PBEsol on rescaled r2SCAN geometries predicts that (100) cleavage through a layer of substitutional La on Mo sites in molybdenum (Mo) (Im-3m) (2.52 La per nm² or 1 per 4 primitive cells of the plane, neutral cell, cut between atomic planes 1.58 Å apart) (remark: the same calculation in r2SCAN missed its lab check; may be of another magnetic state) has a change in the relaxed work of separation per La atom (its segregation energy from the crystal to the new surface, negative if it embrittles) of -4.95 eV and a relative change in the relaxed work of separation (from the pure crystal's) of -28.6 %.